First-principles data

Compound, Theory, Remark, d(C–I) of the broken bond in the product [Å], Mayer bond index for the cleaved C-I bond in the product, "r_Ru–C (new bond, product geometry) [Å]", Mayer bond order (MBO) of the newly formed Ru–C bond in the product, "r_Ru–I (new bond, product geometry) [Å]", Mayer bond order (MBO) of the newly formed Ru–I bond in the product
oxidative addition RuCl2(CO)2(g) + CH3CH2I(g) → Ru(C2H5)Cl2I(CO)2(g), ωB97X-D3(BJ), "a species has a lower, rearranged form", 2.92, 0.14, 2.12, 0.80, 2.70, 0.87